{"compound": "SiH4* + Cl* → SiH3* + HCl* on W(110)", "method": "harmonic transition-state theory on RPBE//rev-vdW-DF2", "remark": "only an estimate, as no saddle converged", "base-10 logarithm of the per-site forward rate constant in s⁻¹ at 200 °C and unit coverages": -7.0, "base-10 logarithm of the per-site forward rate constant in s⁻¹ at 300 °C and unit coverages": -3.2, "base-10 logarithm of the per-site forward rate constant in s⁻¹ at 400 °C and unit coverages": -0.6, "log10 of the reverse rate constant in s⁻¹ at 300 °C, per site at unit coverages": 11.2}
{"compound": "gas-phase CO elimination from RuCl2(CO)3⁻ yielding RuCl2(CO)2⁻", "method": "ωB97M-V//ωB97X-D3(BJ)", "remark": "not checked against measurements", "dissociation energy at 0 K [eV]": 0.75}
{"compound": "clean Mo(110) surface", "system": "reaction InCp → C5H4In* + H* (by C-H scission; InCp = (cyclopentadienyl)indium), slab cell with a surface area of 1.12 nm²", "method": "optB88-vdW//r2SCAN+rVV10", "remark": "not checked against measurements", "final-state energy with products adsorbed, relative to reactants at infinite separation [eV]": -2.82}
{"compound": "purple plague", "space_group": "Fm-3m", "system": "fluorite structure, (001)[100] shear, other stress components relaxed", "method": "r²SCAN", "remark": "the structure may change to another form before the highest stress", "true shear stress τ at γ = 14.9% [GPa]": 4.84, "true shear stress τ at γ = 15.8% [GPa]": 4.83, "true shear stress τ at γ = 17.5% [GPa]": 5.05, "true shear stress τ at γ = 21% [GPa]": 5.08, "true shear stress τ at γ = 23.2% [GPa]": 5.11, "true shear stress τ at γ = 24.5% [GPa]": 5.15}
{"compound": "[Ga(C2H5O7P2)(OH)(H2O)2]⁻ anion in water", "system": "trigonal bipyramidal, singlet, ligand bound by 2 phosphoryl O, protonated at alcohol O and phosphoryl O; ligand, in any protonation state: 1-hydroxyethane-1,1-diphosphonate", "method": "B3LYP-D4/C-PCM with no outer waters", "length of the O–H bond to the most positive H atom [Å]": 0.972, "zero-point energy correction [kJ mol⁻¹]": 427.0, "co-ordination number of the gallium centre": 5}
{"compound": "Ru(0001) clean surface", "system": "reaction TiCl4 → TiCl3* + Cl* (dissociative adsorption), lateral cell area of 1.01 nm²", "method": "r2SCAN+rVV10", "remark": "not checked against measurements", "E_ads before reaction (negative = bound) [eV]": -3.53}
{"compound": "zirconium", "space_group": "P63/mmc", "system": "shear displacement of 1/3[1-100] across the (0001) slip plane, ε_∥ = +2% (biaxial, in-plane, tension positive)", "method": "r²SCAN", "magnitude of the slip displacement vector [Å]": 1.911}
{"compound": "low-density a-InGaZnO4 (ρ = 4.75 g/cm³)", "system": "Zn atom (bonded to 3 O; 3.21 Å from the defect) at an O vacancy (charge 0; the missing O was bonded to 1 In and 2 Ga; nearest metals Ga at 1.5 Å, In at 1.9 Å, Ga at 2.7 Å, Zn at 3.2 Å and Zn at 3.3 Å)", "method": "r²SCAN", "remark": "not checked against measurements; a learned potential made the glass; with the core hole its sign may differ", "ΔE_B(Zn 1s, initial state) with respect to the pristine-film Zn average [eV]": 0.78, "initial-state Zn 1s core-level binding energy shift relative to the same atom in the defect-free structure [eV]": -0.05}
{"compound": "N-precovered Rh(111) (6.0 × 10¹⁴ N cm⁻²): N2* → 2 N*", "system": "lateral cell area: 1.01 nm²", "method": "r2SCAN+rVV10//rev-vdW-DF2", "remark": "the same calculation in rev-vdW-DF2 missed its lab check on clean surfaces' barriers; the layer rearranges into a lower form than its reference; the layer has a lower arrangement that the search missed; the slab's lower magnetic state isn't used", "activation barrier for the back reaction starting from separately adsorbed products [eV]": 2.03}
{"compound": "reaction CH3N* → CH3* + N* on Ru/Si-terminated CsCl-type RuSi(110)", "method": "r2SCAN+rVV10//rev-vdW-DF2", "remark": "the same calculation in rev-vdW-DF2 missed its lab check", "activation barrier relative to the adsorbed reactant [eV]": 1.97}
{"compound": "clean silicon(001)-2×1 with its top two layers of germanium", "system": "neutral Al atom on Si's site, lateral cell area of 2.36 nm²", "method": "rev-vdW-DF2//r2SCAN+rVV10", "remark": "r2SCAN+rVV10 missed its lab check; includes a rearrangement of the surface", "segregation energy from the ninth to the third atomic layer (under a dimer row), negative if favourable [eV]": -0.42}
{"compound": "otherwise H-covered Si(110)", "system": "band of the twist of SiH2 bonded to Cl and Ge (one mode per cell) at the reacting site before the step SiH2Cl* → SiH* + HCl(g) (at two bonded surface atoms (Ge-SiH2Cl and Ge-H)), 1.3 nm² cell", "method": "GGA-PBEsol", "remark": "not checked against measurements", "IR intensity per cell from the dynamic dipole normal to the surface [km/mol]": 0.0}
{"compound": "non-crystalline HfO2 with 6.7 surface OH groups per square nanometer", "system": "reaction O-H* + Hf(NMe2)4 → O-Hf(NMe2)3* + HNMe2 (Hf(NMe2)4 = tetrakis(dimethylamido)hafnium) at a full inhibitor layer of ethanethiol (bound by EtSH + OH* → C2H5S* + H2O; 3.3 per nm²), less one molecule per cell,, slab cell with a surface area of 1.19 nm²", "method": "HSE06-D3(BJ)//r2SCAN+rVV10", "remark": "not checked against measurements; an unconfirmed saddle; one patch of a glass that a learned potential made", "apparent activation energy relative to the separated reactants [eV]": -1.45, "change in transition-state energy on inhibition, inhibited minus uninhibited, most favourable site on each surface [eV]": 0.60}
{"compound": "HfCp2Cl2 adsorbed on amorphous SiO2 with 4.1 OH per nm²", "system": "0.69 intact molecules per nm²", "method": "r2SCAN+rVV10", "remark": "one small patch, and a learned potential made the glass; the surface is metastable, as it has a lower form", "shortest O-H···Cl hydrogen bond length, from surface H to acceptor Cl [Å]": 2.19, "largest change in Hf–Cl bond distance upon adsorption [Å]": 0.078, "largest change in Hf–C bond distance upon adsorption [Å]": -0.071, "largest change in d(C–C) from the free to the adsorbed molecule [Å]": 0.014}
{"compound": "TiN(111), with a full layer of F in the places of the next N", "system": "surface Ti atom (bonded to 3 N and 3 F; 1.3 Å below the surface's top heavy atom; one of 12 alike)", "method": "r2SCAN on r2SCAN+rVV10 geometries", "remark": "an idealized termination", "ground-state Bader charge of Ti [e]": 1.77, "final-state Bader charge of Ti, including the core-hole charge [e]": 1.40}
{"compound": "a-Al2O3 with 7.2 F/nm²", "system": "reaction Al(C2H5)* + F* + Zn(C2H5)2(g) → Al(C2H5)2* + ZnF(C2H5)(g) at a top Al atom (originally bonded to 2 O and 2 F), A = 1.11 nm² per surface cell", "method": "r2SCAN+rVV10", "remark": "not checked against measurements; a state may be metastable; one patch of a glass that a learned potential made; the surface is metastable, as it has a lower form", "reaction energy ΔE for taking up the ligand [eV]": 1.18}